Computed values

tetragonal NiCu2 intermetallic in I4/mmm, -2.4% uniaxial deformation along [110]; DFT (PBEsol); volume 10.9 Å³ per atom
TiNb in Fd-3m; MACE-MPA-0 (machine-learned potential); volume 17.6 Å³ per atom
Al4Se3S2 in C2/m; HSE06 hybrid DFT; volume 19.5 Å³ per atom
tetragonal strontium lanthanum oxide Sr3La2O6 in I4/mmm; SevenNet-0 (machine-learned potential); volume 19.7 Å³ per atom